DFT results

Q: What does transition-state theory on RPBE//r²SCAN+rVV10 give for the etch step (*Si)3Si• + CH3Cl(g) → (*Si)3SiCl + CH3(g) (the dangling bond taking Cl from CH3Cl) on H/Si(111) at a coverage of one H on every top-layer Si atom (lateral cell size: 1.15 nm²) (remark: r2SCAN+rVV10 missed its lab check on barriers; semilocal DFT tends to lower or remove radicals' barriers)?
A: The log10 of the elementary-step rate per free surface site in s⁻¹ from the gas at p = 1 Torr and T = 25 °C is -2.8, the log10 of the elementary-step rate per free surface site in s⁻¹ from the gas at p = 1 Torr and T = 250 °C is -0.1 and the log10 of the elementary-step rate per free surface site in s⁻¹ from the gas at p = 1 Torr and T = 600 °C is 1.7.

Q: What does transition-state theory on HSE06-D3(BJ)//r²SCAN+rVV10 give for the etch step (*Si)2(*SiH)GeH + HCl(g) → (*Si)(*SiH)GeHCl + *SiH (HCl breaking the Ge-Si back bond) on Si0.5Ge0.5(100)-(2×1), with one H on each dimer atom (at a site where one Ge atom starts bonded to H at 1.54, Si at 2.40, Si at 2.41, Si at 2.44 Å, 1.22 nm² cell) (remark: r2SCAN+rVV10 missed its lab check on barriers; a lower path may exist; one random arrangement of the alloy; other bonds change too)?
A: The log10 of the gas-surface reaction rate per open site in s⁻¹ at 1 Torr and 25 °C, gas phase as the initial state is -26.2, the log10 of the gas-surface reaction rate per open site in s⁻¹ at 1 Torr and 250 °C, gas phase as the initial state is -13.7, the log10 of the gas-surface reaction rate per open site in s⁻¹ at 1 Torr and 600 °C, gas phase as the initial state is -7.0, the log10 of the first-order rate constant in s⁻¹ for reaction of the adsorbed reactant at 25 °C is -20.7 and the log10 of the first-order rate constant in s⁻¹ for reaction of the adsorbed reactant at 250 °C is -6.8.

Task: estimate the transition-state theory on rev-vdW-DF2//r²SCAN+rVV10 result for the etch step (*O)SiF3 + HF(g) → *OH + SiF4(g) (HF breaking the last Si-O back bond; once the site has reacted with 2 HF) on amorphous SiO$_2$ with an OH coverage of 4.1 nm⁻² (bonded neighbors of one Si in the initial state: F (1.56 Å), F (1.57 Å), F (1.57 Å), O (1.60 Å), lateral cell area 1.45 nm²) (remark: r2SCAN+rVV10 missed its lab check on barriers; a lower path may exist; one patch of a glass that a learned potential made; one site of one small amorphous model; the surface is metastable, as it has a lower form).
Answer: log10 of the gas-surface reaction rate per open site in s⁻¹ at 1 Torr and 25 °C, gas phase as the initial state -9.4, log10 of the gas-surface reaction rate per open site in s⁻¹ at 1 Torr and 250 °C, gas phase as the initial state -4.4, log10 of the gas-surface reaction rate per open site in s⁻¹ at 1 Torr and 600 °C, gas phase as the initial state -1.7, log10 of the first-order rate constant in s⁻¹ for reaction of the adsorbed reactant at 25 °C -7.0, log10 of the first-order rate constant in s⁻¹ for reaction of the adsorbed reactant at 250 °C 1.3 and log10 of the first-order rate constant in s⁻¹ for reaction of the adsorbed reactant at 600 °C 5.7